First-principles data

Compound & Space group & Case & Method & Remark & Result \\
\hline
SiO2/Si0.75Ge0.25(001) interface with the Si0.75Ge0.25 strained to Si & - & Si dangling bond (backed by two Si and one Ge, a model of the Pb1 centre) near the interface, 1.0 Å into the Si0.75Ge0.25 from interface 1, total charge 0, reaction: Si-H + H2O → Si-OH + H2 & r2SCAN+rVV10 + transition-state theory with a kT/h prefactor & one path at one site in one model; not checked against measurements & log10 of the zero-point-corrected forward rate per second (at 125 °C) -11.2; log10 of the zero-point-corrected forward rate per second (at 400 °C) -1.1 \\
non-crystalline In–Ga–Zn oxide with [In]:[Ga]:[Zn] = 2:3:1 & - & Ga atom (neighbours O at 1.82, 1.84, 1.86 and 1.89 Å; nearest metal Zn at 2.87 Å; 2.94 Å from the defect) at interstitial H (charge +1; as a hydroxyl; nearest metals Ga at 2.4 Å, Ga at 2.7 Å, In at 2.7 Å, Zn at 2.8 Å and Ga at 2.9 Å) & r²SCAN & such values missed their lab check; a learned potential made the glass & quadrupole coupling C_Q of ⁷¹Ga 18.1 MHz; field-gradient asymmetry η 0.77 \\
surface-hydroxylated m-ZrO2(-111) (4.5 OH_br/nm²) & - & surface O atom (bonded to H and Zr; accepting an H bond from O; 0.4 Å above the adsorbate-free surface's top heavy atom) beside intact adsorbed acetic acid, surface concentration Γ = 0.75 nm⁻² & HSE06 ΔSCF on r2SCAN+rVV10 geometries & its lab check passed, but had no case like this; at best metastable, as a reacted form is lower; a bond of the surface opens & core-level O 1s binding energy (from the vacuum level of the adsorbate-free surface, calibrated to one measured line) 536.37 eV; core-level O 1s binding-energy shift (relative to the substrate's own line) 1.74 eV \\
clean molybdenum (110) surface & - & reaction Ta(NtBu)(NMe2)3 → C10H26N4Ta* + H* (by C-H scission; Ta(NtBu)(NMe2)3 = (tert-butylimido)tris(dimethylamido)tantalum), lateral cell area: 1.12 nm² & rev-vdW-DF2//r2SCAN+rVV10 & not checked against measurements & reaction energy (from the separated reactants to the adsorbed products, with the surface annealed) -4.32 eV \\
La-doped wurtzite AlN with La on 8.33% of cation sites, filling adjacent (0001) planes one after another & - & Al44La4N48 cell at zero stress, uniform ferroelectric switching through the h-BN-like structure & HSE06 on r2SCAN+rVV10 geometries & not checked against measurements & switching barrier 298.9 meV per formula unit \\
zinc-blende InP & F-43m, cubic & missing P atom, charge +2, spin 1/2, about C3v symmetry, nucleus: In with 3 P at 2.51 Å, with the most spin, mean of 3 alike & PBEsol on HSE06 geometries & this charge is never the stable one & net spin on the atom (in its Voronoi cell) 0.157 electrons \\
wurtzite GaN & - & (0001) film at 0% biaxial strain, uniform polarization reversal through the layered hexagonal structure & r²SCAN & the same calculation in r2SCAN+rVV10 missed its lab check; real films switch at far lower fields & intrinsic coercive field from the path's steepest slope (forward) 46.9 MV/cm; intrinsic coercive field from the path's steepest slope (backward) 46.9 MV/cm \\
amorphous In-Ga oxide (In:Ga = 1:5) & - & O atom (bonded to 3 Ga; 3.28 Å from the defect) at interstitial H (charge -1; as a hydroxyl; nearest metals Ga at 2.5 Å, In at 2.5 Å, Ga at 2.5 Å, Ga at 2.8 Å and In at 2.9 Å) & r²SCAN & not checked against measurements; a learned potential made the glass; metals trap two of the electrons, and in HSE06 such forms are almost never as stable as charge +1; without the cell's charged background, about 0.2 eV higher per unit of positive charge; with the core hole its sign may differ & initial-state O 1s binding-energy shift (relative to its element's mean in the defect-free film) 0.14 eV; initial-state O 1s binding-energy shift (relative to the same atom without the defect) 0.09 eV \\
amorphous In-Zn mixed oxide with a molar In-to-Zn ratio of 1:2 & - & O atom (neighbours Zn at 1.94 Å (which has 4 O), Zn at 1.94 Å (3 O), In at 2.28 Å (5 O), In at 2.35 Å (6 O); 2.55 Å from the defect) at an O vacancy (charge +1; the missing O was bonded to 4 Zn; nearest metals Zn at 1.9 Å, Zn at 1.9 Å, Zn at 2.0 Å, Zn at 2.4 Å and Zn at 3.4 Å) & LAK on r2SCAN geometries & a learned potential made the glass; it may ionize in a larger cell; this form is never the stable one in HSE06 & net s spin on the atom (in its PAW sphere) 0.005 electrons; net p spin on the atom (in its PAW sphere) 0.051 electrons \\
gaseous TaBr2⁺ & - & triplet, cation of: tantalum dibromide & ωB97X-D3(BJ) & - & Hirshfeld charge on the Ta atom 0.81 e; Hirshfeld charge on each Br atom 0.10 e; Hirshfeld spin population on the Ta atom 1.93; Hirshfeld spin population on each Br atom 0.03 \\
gaseous Pt(PF3)2 & - & - & PBE0-D3(BJ) & - & dipole moment 0.07 D; HOMO energy -7.17 eV; computed HOMO-LUMO gap 5.01 eV; zero-point energy 55.3 kJ/mol; standard entropy at 298 K 452 J/(mol K); harmonic wavenumber of the strongest infrared band 879 cm-1 \\
antipolar orthorhombic (Pbca) Hf0.5Zr0.5O2 with Ga on 6.25% of the cation sites and compensating vacancies on 1.56% of the O sites & - & clamped to the polar phase's (111) plane at -3% biaxial strain, in its own lowest orientation, one quasi-random Hf15Zr15Ga2O63 cell & r²SCAN & not checked against measurements & shortest edge of the pseudocubic cell 4.961 Å; middle edge of the pseudocubic cell 5.037 Å; longest edge of the pseudocubic cell 5.188 Å \\
Nb & Im-3m, cubic & jump of one solute Re atom into a neighboring Nb vacancy, jump vector (0.5, 0.5, 0.5) in fractional coordinates, jump length 2.86 Å & PBEsol + a wind-force scattering model & the same calculation in r2SCAN missed its lab check; its sign is often wrong in transition metals & electron-wind coefficient K, the wind's effective charge times the resistivity (negative if pushed along the electron flow) (current along the jump) 95 μΩ cm \\
In-doped anatase TiO2 with 1 In on the Ti sublattice and 1 Li at interstitial sites per 8 f.u. & - & most stable arrangement identified, unstressed, Cm (No. 8), ideal anatase frame with a ≤ b, mechanically clamped monodomain at 0 K & r2SCAN+rVV10 with PBEsol's Born charges and ε∞ & this method missed its lab check; functionals disagree over twofold along one direction; the cell is polar, so this may be a frozen ferroelectric's response & lowest principal static permittivity 24.0; middle principal static permittivity 57.4; highest principal static permittivity 124 \\
amorphous Y2O3 & - & reaction Y-O + H2O → Y-OH + H-O of one molecule with one Y-O bond, at one 3.91 Å bond picked for a low transition state, with the attacked Y bonded to 5 O, and the leaving O to 3 Y at angles of 81°, 89° and 136° to the bond, before the molecule comes & r2SCAN+rVV10 & a learned potential made the glass & Bader charge of the attacked Y 2.15 e; Bader charge of the leaving O -1.44 e \\
Au1 Be5 & F-43m, cubic & relaxed using the r2SCAN functional & r2SCAN+SOC & - & product ρλ of resistivity and mean free path (constant mean free path) 13.5 ×10⁻¹⁶ Ω m² \\
P in place of one Co atom 0.7 Å below the Si-terminated CoSi2(111) surface & - & - & r2SCAN+rVV10 on rescaled rev-vdW-DF2 geometries & the same calculation in rev-vdW-DF2 missed its lab check on pure metals; the thin clean slab is slightly more stable with its upper planes slid & substitution energy (P taken from gaseous PH3 minus 3/2 H2, Co returned to ferromagnetic solid Co) 0.44 eV; segregation energy (from the like site 3.8 Å deep, negative if this site is favored) -0.76 eV \\
isolated Mo⁰–Tl⁰ atom pair & - & energetically lowest electronic state obtained & scalar-relativistic r2SCAN & - & highest occupied orbital energy (0.9 Å apart) -3.81 eV; highest occupied orbital energy (1 Å apart) -3.78 eV; highest occupied orbital energy (1.1 Å apart) -3.74 eV; highest occupied orbital energy (1.2 Å apart) -3.71 eV; highest occupied orbital energy (1.3 Å apart) -3.88 eV; highest occupied orbital energy (1.4 Å apart) -3.90 eV \\
short-circuited Pt(001)/PbTiO3(001)/Pt(001) capacitor with a tetragonal P4mm film & - & 17 cation planes thick, ending in PbO, fcc Pt strained to fit the film, abrupt single-domain model, with La in place of all the outermost cations at its top interface, polarized away from the top interface & HSE06 band edges on the r2SCAN+rVV10 line-up & this method missed its lab check; a band edge is near the Fermi level in r2SCAN+rVV10, so carriers may spill into the film & electron barrier (interface that the polarization points away from) 2.27 eV; electron barrier (interface that the polarization points toward) 1.42 eV; hole barrier (interface that the polarization points away from) 0.65 eV; hole barrier (interface that the polarization points toward) 1.50 eV \\
β-Si3N4 & P63/m & interstitial Au & G0W0 from r2SCAN + r2SCAN relaxation energies & a lower state may be missing; spin-orbit coupling matters here, and is left out; less sure for a partly filled d or f shell; a charge may not be stable; the host's gap may be too narrow; not converged with the cell's size; not checked against measurements & transition level above valence band (+1/0) 3.49 eV; transition level above valence band (0/-1) 3.66 eV \\
clean ruthenium (0001) surface & - & reaction BuNH2 → C4H10N* + H* (by N-H scission; BuNH2 = butylamine), lateral cell area: 1.01 nm² & r2SCAN+rVV10 & - & Bader charge of the reacting Ru atom at the transition state 0.23 e; Bader charge of the reacting N atom at the transition state -1.05 e; Bader charge of the reacting H atom at the transition state 0.01 e \\
Co & Fm-3m & free-standing 1.2 nm thick (111) film, 6 atomic layers, 300 K, current along [10-1] & r2SCAN on rescaled PBEsol geometries & not checked against measurements & ballistic conductance per width 18.7 G₀/nm; ballistic conductance per cross-sectional area 1.19 ×10¹⁵ S/m²; ratio to the bulk's ballistic conductance per area 0.917; ratio to the bulk's conductivity (at the same constant relaxation time) 0.882; share of the ballistic conductance in the majority spin channel 48 % \\
4H-SiC & - & complex formed by substitutional As on the Si site and substitutional B on the C site, 4H polytype, charge 0, on the C site with 4 Si at 1.89 Å and the Si site with 4 C at 1.89 to 1.90 Å, atom: C with 3 Si at 1.88 to 1.90 Å and 1 As at 1.94 Å, 1.9 Å from the defect & r²SCAN & - & Bader charge of C (ground state) -2.28 e; change in the Bader charge of C (from the perfect crystal) 0.45 e \\
gas-phase dissociative electron attachment e⁻ + n-C5H12 → CH3CH2CHCH2CH3 + H⁻ & - & parent molecule: pentane & B2GP-PLYP-D3(BJ)//ωB97X-D3(BJ) & not checked against measurements & thermochemical threshold energy at 0 K 3.57 eV \\